free-standing (011) slab of polar orthorhombic (Pca21) Hf$_{0.5}$Zr$_{0.5}$O$_{2}$ with 10 cation layers, polar axis: c, ordering: alternate Hf and Zr planes, adsorbates: none | r²SCAN+rVV10 (remark: not checked against measurements; includes the effect of the field from its faces' net charge; it may have no barrier to the lower form; only metastable) | surface excess energy per unit area relative to the parent crystal, averaged over both sides 2.218 J m-2 | ΔE vs. bulk monoclinic (P21/c) 557.5 meV per cation | ΔE above the lowest-energy configuration found for the same film 110 meV per cation
CoSi2 (space group Fm-3m), Si migration by the vacancy mechanism, self-diffusion | DFT-r2SCAN | relaxation volume Ω$_{rel}$ of the lowest-energy state -5.1 Å^3 | defect relaxation volume in the saddle-point configuration -3.1 Å^3
amorphous In-Zn oxide (In:Zn = 5:1), O atom (bonded to 4 In at 2.10 to 2.46 Å), defect-free, quenched sample 2 | r²SCAN with semicore states (remark: such values missed their lab check; a learned potential made the glass) | oxygen-17 quadrupolar coupling C_Q -1.85 MHz
antipolar orthorhombic (Pbca) HfO2 with Ce on 6.25% of the cation sites, clamped to the polar phase's (001) plane at 0% biaxial strain, in its own lowest orientation, one quasi-random Hf30Ce2O64 cell | DFT-r2SCAN (remark: not checked against measurements) | min(a$_{pc}$, b$_{pc}$, c$_{pc}$) 5.040 Å | intermediate pseudo-cubic cell parameter 5.058 Å | longest pseudocubic lattice parameter 5.268 Å
Dy-substituted wurtzite GaN (16.7% cation-site substitution), zero stress, single Ga$_{40}$Dy$_{8}$N$_{48}$ SQS, lowest-energy unconstrained switching path found, 48 f.u. reversed | r²SCAN+rVV10 (remark: 4f levels left out) | volume per cation at the transition state 25.00 Å^3 | c/a ratio at the transition state 1.604 | calculated electronic band gap (at the transition state) 2.0 eV
gas-phase dissociative electron attachment e⁻ + MgEt2 → MgEt + C2H5⁻ | ωB97M-V//ωB97X-D3(BJ) (remark: not checked against measurements) | thermochemical threshold at 0 K 2.64 eV
the aqueous conversion of [Cu(C2H3N3)(H2O)5]²⁺ (octahedral, doublet, ligand bound by 1 ring N, protonated at ring N) to [Cu(C2H3N3)(H2O)3]²⁺ (square planar, doublet, ligand bound by 1 ring N, protonated at ring N), balanced by liquid water; ligand, in any protonation state: 1,2,3-triazole | r²SCAN-D4/SMD//B3LYP-D4 with no outer waters (remark: not checked against measurements) | standard Gibbs energy change (ΔG°, 25 °C) 29.6 kJ mol⁻¹
Au (space group Fm-3m), jump of one solute Ag atom into a neighboring Au vacancy, 2.92 Å jump with fractional vector 0, 0.5, 0.5 | RPBE (remark: not checked against measurements) | saddle-point energy relative to the initial state 0.45 eV